First-principles data

| compound | symmetry | system | measured | functional | remark | result |
|---|---|---|---|---|---|---|
| Al₂Cu₃Ge | R3̄m | - | - | GGA-PBEsol | - | lowest ω_opt(Γ) (< 0 if imaginary) -55.31 cm^-1 |
| CaLaZnIn | F4̄3m | - | - | GGA-PBEsol | - | formation energy -0.40 eV atom⁻¹ |
| PtS | P4₂/m | under uniaxial strain of -1.5% in the [110] direction | unstrained PtS (P42/mmc): band gap = 0.64 eV (thermal gap) | LDA | doubtful: the gap is so narrow that the bands may be crossed or inverted | theoretical minimum direct energy gap 0.201 eV |
| WGeSi | C2/c | - | - | GGA-PBEsol | without LO-TO splitting | top zone-centre optical mode 356 cm^-1 |
| RuAl₇ | Fmmm | - | - | GGA-PBEsol | - | electron-phonon resistivity at 300 K 17.5 micro-ohm cm |
| SnO | Pmn2₁ | under biaxial strain of +2% in the (001) plane | unstrained SnO (P4/nmm): smallest direct gap = 2.27 eV | mBEEF | - | theoretical minimum direct energy gap 2.618 eV |
| ScAgZnAl | F4̄3m | - | - | MACE-MPA-0 (machine-learned potential) | - | longitudinal wave velocity of the polycrystalline aggregate 4.537 km s⁻¹; speed of sound (shear waves, polycrystal) 2.178 km s⁻¹; θ_D from the mean sound velocity 282.5 K |
| WTeO₆ | R3̄ | - | - | GW (G0W0@HSE06) | - | theoretical minimum direct energy gap 4.414 eV |